compound  space group  case  method  remark  density of states within about 0.2 eV of the Fermi energy [states/eV per atom]
hcp erbium metal  -  (10-10) face, 6.1 Å thin film  r2SCAN  doubtful  3.102
Mo4Nb3W2  P-3m1, no. 164  (10-10) face, 7.8 Å thin film  HSE06  -  0.623
Al3RuSc3Sn2  P-62m, no. 189  (10-10) face, 18.0 Å thin film  r2SCAN+rVV10  -  0.371
NbRh5  -  (100) slab, ~8 Å thick, outermost Nb replaced by Mo  HSE06  -  0.803